Calculated properties

Formula & Space group & Case & Functional & Formation energy [eV] \\
\hline
SnSi$_5$C$_6$ & P3m1 & neutral H in an interstitial position, 48-atom host supercell, chemical potentials taken from the elemental phases & DFT-LDA & 1.64 \\